Calculated properties

1. VCoIr (P6$_3$/mmc): r²SCAN avg. Bader vol. (V) 8.8 Å3, avg. Bader vol. (Co) 11.1 Å3, avg. Bader vol. (Ir) 17.7 Å3
2. LaPd (Pnma): r²SCAN avg. Bader vol. (La) 23.6 Å3, avg. Bader vol. (Pd) 27.5 Å3